Computed values

compound & space group & system & experimental value & theory & remark & result \\
\hline
Cd$_4$SSe$_2$Te & No. 38 & In$_\text{Cd}$ center (next to 2 S and 2 Se), x_In = 12.5% & - & DFT-r2SCAN & - & lattice constant a 4.418 Å; lattice parameter b 8.778 Å; c 12.43 Å; average distance from the impurity site to the 4 nearest atoms 2.718 Å; relative variation of the volume per atom 2.072 % \\
K$_4$RhO$_5$ (potassium rhodium oxide) & No. 79 & - & - & DFT-r2SCAN & - & lattice constant a 8.052 Å; c 5.362 Å \\
hexagonal YGaO3 & P63cm & - & a = 6.065, c = 11.615 Å (hexagonal) & DFT-HSE06 & - & lattice constant a 6.050 Å; c 11.60 Å \\
ScFe$_6$Sn$_6$ intermetallic & No. 191 & Zn$_\text{Sn}$ center (site 3 of 3), substituted fraction x = 1/18 & - & DFT-PBEsol & - & lattice constant a 5.257 Å; c 8.736 Å; average distance from the impurity site to the 8 nearest atoms 2.731 Å; relative variation of the volume per atom -1.011 % \\
Zr3N2 & Immm & - & - & DFT-r2SCAN & - & lattice constant a 3.283 Å; lattice parameter b 4.511 Å; c 9.900 Å \\
CsTlIn$_2$I$_4$ (cesium thallium indium iodide) & No. 10 & - & - & DFT-r2SCAN & - & lattice constant a 8.830 Å; lattice parameter b 5.089 Å; c 8.846 Å \\
BO$_3$Rh & No. 167 & Pb$_\text{Rh}$ center, substituted fraction x = 1/8 & - & DFT-r2SCAN & - & lattice constant a 4.707 Å; c 14.78 Å; average distance from the impurity site to the 6 nearest atoms 2.280 Å; relative variation of the volume per atom 4.635 % \\
Sr$_3$Zn$_8$Ga$_3$ intermetallic & No. 12 & - & - & DFT-r2SCAN & - & lattice constant a 13.80 Å; lattice parameter b 9.811 Å; c 4.398 Å \\
BiNSr$_2$Zn & No. 11 & Sb$_\text{Bi}$ center, substituted fraction x = 1/6 & - & DFT-r2SCAN & - & lattice constant a 7.172 Å; lattice parameter b 4.240 Å; c 8.942 Å; average distance from the impurity site to the 2 nearest atoms 2.617 Å; relative variation of the volume per atom -0.552 % \\
SrPd$_2$InSi (strontium palladium indium silicide) & No. 129 & - & - & DFT-r2SCAN & - & lattice constant a 4.395 Å; c 10.68 Å \\
wurtzite CdTe & No. 186 & Mn$_\text{Cd}$ center, substituted fraction x = 1/18 & - & DFT-r2SCAN & - & lattice constant a 4.623 Å; c 7.580 Å; average distance from the impurity site to the 4 nearest atoms 2.750 Å; relative variation of the volume per atom -0.580 % \\
BeHg$_4$Te$_5$ (beryllium mercury telluride) & - & (010) film, around 9 Å in thickness, indices relative to the ordered structure's axes & - & DFT-PBEsol & - & lattice constant a 10.95 Å; lattice parameter b 14.77 Å; average nearest-neighbor distance 2.622 Å; thickness d from the bottommost to the topmost atom 7.380 Å \\
SrAuP & Pmmm & Te substituting for P, 25% Te & - & DFT-r2SCAN & - & lattice constant a 4.425 Å; lattice parameter b 4.383 Å; c 7.694 Å; average distance from the impurity site to the 3 nearest atoms 2.789 Å; relative variation of the volume per atom 6.742 % \\
ilmenite-type O$_3$SiZn & No. 148 & Fe$_\text{Si}$ center, substituted fraction x = 1/8 & - & DFT-r2SCAN & - & lattice constant a 4.783 Å; c 13.76 Å \\
TaTe$_3$ (tantalum telluride) & No. 11 & - & - & r2SCAN+D3(BJ) & - & lattice constant a 10.71 Å; lattice parameter b 3.710 Å; c 11.53 Å; mass per unit volume 8.515 g/cc; average nearest-neighbor distance 2.851 Å; β angle of the conventional unit cell 106.4 ° \\
PdIn intermetallic & No. 12 & - & - & DFT-r2SCAN & - & lattice constant a 13.15 Å; lattice parameter b 4.424 Å; c 7.586 Å; mass per unit volume 9.837 g/cc; average nearest-neighbor distance 2.723 Å; β angle of the conventional unit cell 122.2 ° \\
Ge$_7$Si$_3$Sn$_2$ & No. 8 & - & - & DFT-r2SCAN & - & lattice constant a 15.15 Å; lattice parameter b 4.059 Å; c 9.716 Å; β angle of the conventional unit cell 105.9 ° \\
Ag$_2$HgOSnTe$_3$ & No. 8 & - & - & DFT-r2SCAN & - & lattice constant a 8.472 Å; lattice parameter b 8.808 Å; c 7.444 Å; mass per unit volume 6.809 g/cc; average nearest-neighbor distance 2.436 Å; mean O–neighbor distance (4 nearest neighbors) 2.281 Å \\
YAgSeTe & C2/m & - & - & DFT-HSE06 & - & lattice constant a 8.001 Å; lattice parameter b 4.621 Å; c 12.10 Å; mass per unit volume 6.139 g/cc; average nearest-neighbor distance 2.829 Å; mean Se–neighbor distance (7 nearest neighbors) 3.083 Å \\
Cu3Nb2O8 & P-1 & Ba substituting for Nb, 1 in 4 & - & DFT-r2SCAN & not the ground state & lattice constant a 5.560 Å; lattice parameter b 5.395 Å; c 6.321 Å; average distance from the impurity site to the 6 nearest atoms 2.662 Å; relative variation of the volume per atom 8.652 % \\
NiAs-type PtSn & No. 194 & - & a = 4.1, c = 5.432 Å (niggliite) & DFT-r2SCAN & - & lattice constant a 4.142 Å; c 5.466 Å \\
Sc$_4$Pd$_3$Zn intermetallic & No. 123 & - & - & DFT-r2SCAN & - & lattice constant a 3.340 Å; c 12.95 Å \\
Sc$_4$InSe$_6$ (scandium indium selenide) & No. 11 & Pb$_\text{In}$ center, substituted fraction x = 1/4 & - & DFT-r2SCAN & - & lattice constant a 3.900 Å; lattice parameter b 20.39 Å; c 6.749 Å; average distance from the impurity site to the 6 nearest atoms 3.100 Å; relative variation of the volume per atom -0.530 % \\
ZrSnSe$_4$ (zirconium tin selenide) & - & sheet & - & DFT-r2SCAN & - & lattice constant a 3.794 Å; lattice parameter b 6.723 Å; average nearest-neighbor distance 2.697 Å; thickness d from the bottommost to the topmost atom 3.157 Å; mean Zr–neighbor distance (6 nearest neighbors) 2.711 Å \\